Calculated properties

At the rev-vdW-DF2 level, the reaction CH3CH(CH3)OH* → CH3CH(CH3)O* + H* on Ru(0001) shows a d_TS(O-H), breaking bond of 1.43 Å, a modulus of the imaginary harmonic frequency of the transition structure on a rigid slab of 1180 cm^-1, a net Bader charge on the adsorbate in the activated complex of -0.32 e and a zero-point energy correction to the forward activation energy of -0.25 eV.
At the rev-vdW-DF2 level, the loss of one H atom from adsorbed H2O to the Mo(110) surface, leaving OH* and H*, at an oxygen precoverage of 10.7 atoms per nm² (in-plane cell area 1.12 nm²) (remark: the layer has a lower arrangement that the search missed; counts from the reactant's rearranged layer) shows a d_TS(O-H), breaking bond of 1.27 Å, a modulus of the imaginary harmonic frequency of the transition structure on a rigid slab of 1380 cm^-1, a net Bader charge on the adsorbate in the activated complex of -0.28 e and a zero-point energy correction to the forward activation energy of -0.16 eV.